First-principles data

Q: What does PET-MAD-S 1.6 (machine-learned potential) give for Nb6BiSb in Pm-3 (remark: without LO-TO splitting)?
A: The ω_max(Γ) is 224 1/cm.